DFT results

crystal  symmetry  case  functional  result
monoclinic intermetallic CoCu  P2/m  -  PBE  N(E) within ~0.2 eV of EF 0.937 states/eV per atom; spin polarization near EF -64.62 %; largest on-site spin moment 1.634 μB
orthorhombic GeNi2Si(1 0 0) slab  Pmn2_1  t_film = 8.4 Å  PBE  N(E) within ~0.2 eV of EF 0.445 states/eV per atom